Simulation summary

Task: estimate the DFT-HSE06 result for Ni_Zn in wurtzite ZnO (P63mc) (charge +1, spin 3/2, about C3v symmetry, nucleus: Zn with 4 O at 1.95 to 2.04 Å, 3.22 Å from the atom with the most spin, mean of 3 alike).
Answer: zinc-67 nuclear quadrupole coupling constant (NQCC) 13.8 MHz, asymmetry parameter of the electric-field-gradient (EFG) tensor 0.09, ∫(ρ↑ − ρ↓) dV over the atom's Voronoi cell 0.003 electrons, local s-channel spin population (PAW-sphere projection) -0.001 electrons and d contribution to the site's PAW-sphere spin magnetisation 0.003 electrons